Computed values

Task: estimate the DFT-r2SCAN result for a (102)-oriented surface of AgZn2BSe4 [I-42m].
Answer: IP 5.59 eV

Task: estimate the DFT-HSE06 result for ZnSc5GaAl4O16 [C2/m].
Answer: calculated bandgap 4.80 eV

Q: What does DFT-r2SCAN give for the (11-20) surface of TiVO3 [R3c]?
A: The γ_surf is 1.66 J m⁻².

Task: estimate the DFT-r2SCAN result for Mo2SiTeSe3S2 [P21/c].
Answer: net magnetic moment μ 0.00 Bohr magnetons per atom

Q: What does DFT-r2SCAN give for a (112)-oriented surface of YAu2 [I4/mmm]?
A: The work function Φ is 3.26 eV.

Q: What does DFT-r2SCAN give for a (2-1-11)-oriented surface of Mg12Zn7Al2 [P-3]?
A: The work function Φ is 3.98 eV.

Task: estimate the DFT-r2SCAN result for a (001)-oriented surface of La3InHf5Se3S10 [C2/m].
Answer: γ_surf 0.09 J m⁻²

Task: estimate the r2SCAN+U+rVV10 result for BiCuO2 [C2/c].
Answer: calculated bandgap 1.51 eV

Task: estimate the r2SCAN+rVV10 result for ordered In0.25Ga0.75Sb0.5As0.5 [P21].
Answer: volume 26.7 Å^3/atom

Task: estimate the r2SCAN+rVV10 result for KTi8Nb4TlPb2Sn3 [C2/m].
Answer: shear elastic modulus 28 GPa and E-modulus 73 GPa

Q: What does r2SCAN+rVV10 give for CaZrBi2 [P-3m1]?
A: The volume is 30.1 Å^3/atom.

Q: What does HSEsol give for Pb7PdAl16Se16S16 [C2]?
A: The net magnetic moment μ is 0.00 Bohr magnetons per atom.

Task: estimate the DFT-HSE06 result for Th2O2TeS [P4/nmm].
Answer: calculated minimum direct band gap 0.91 eV

Q: What does DFT-PBEsol give for YZrAsS [R3m]?
A: The volume is 20.1 Å^3/atom.

Task: estimate the DFT-r2SCAN result for Cu24Al7Sn [Pm-3m].
Answer: net magnetic moment μ 0.00 Bohr magnetons per atom

Task: estimate the DFT-r2SCAN result for Ti4GaC2 [Pmma].
Answer: calculated density 4.54 g cm⁻³, cohesive energy Ec 5.84 eV atom⁻¹ and density of states at the Fermi energy 0.626 per eV per atom

Q: What does r2SCAN+rVV10 give for MgInAlS4 [P4122]?
A: The calculated density is 3.43 g cm⁻³, the energy relative to competing phases is 15 meV/atom and the cohesive energy Ec is 4.14 eV atom⁻¹.

Q: What does DFT-HSE06 give for CaAl3BO7 [C2]?
A: The minimum vertical separation between the two lowest conduction bands near the CBM (HSE06, up to 5 eV) is 2.06 eV.

Q: What does r2SCAN+rVV10 give for YFe2 [P-3m1]?
A: The ΔHf is 0.27 eV atom⁻¹.

Q: What does r2SCAN+rVV10 give for Sr5Ir4As4Br2F4 [I4/mmm]?
A: The bulk modulus B is 70 GPa.

Q: What does DFT-r2SCAN give for a (001)-oriented surface of rock-salt LaTe [Fm-3m]?
A: The γ_surf is 0.42 J m⁻².

Task: estimate the DFT-r2SCAN result for nitrogen at an interstitial site (N_i) in Pr4Sc3Ni3 [P63mc] (remark: in a cell of 20 atoms).
Answer: N binding energy (one added atom) 3.50 eV and partial atomic volume of a single added N atom -3.1 Å³

Task: estimate the r2SCAN+rVV10 result for Cs2RbIn2AlSe6 [I4/mcm].
Answer: bulk modulus B 26 GPa

Q: What does DFT-r2SCAN give for Mo2Al3Si [C2]?
A: The calculated density is 5.69 g cm⁻³, the energy relative to competing phases is 83 meV/atom, the cohesive energy Ec is 4.76 eV atom⁻¹ and the density of states at the Fermi energy is 0.34 per eV per atom.